Simulation summary

1. thermally activated (plasma-free) ALD of WSi2 on tetragonal WSi2(112) with Si termination, half-cycles in the order WF6, Si2H6, doses: 10 Pa for 2 s then 100 Pa for 10 s, with 5 s purges: a mean-field microkinetic model on optB88-vdW//rev-vdW-DF2 (worse than guessing on published processes) (remark: this model missed its lab check; some by-products' volatility is assumed; saturation is unsure, as dense layers rebuild the surface; a dose's limit may be the assumed depth at some temperatures) lowest temperature of the ALD window (scanned from 50 to 400 °C) 275 °C, highest temperature of the ALD window (scanned from 50 to 400 °C) 400 °C
2. thermal ALD of Rh on the Rh(111) surface from cyclopentadienylrhodium dicarbonyl and O3, doses: 10 Pa for 2 s then 100 Pa for 10 s, with 5 s purges: a mean-field microkinetic model on RPBE//rev-vdW-DF2 (worse than guessing on published processes) (remark: this model missed its lab check; the model has no sink for the precursor's carbon, so any that stays limits growth) lowest temperature of the ALD window (scanned from 50 to 400 °C) 250 °C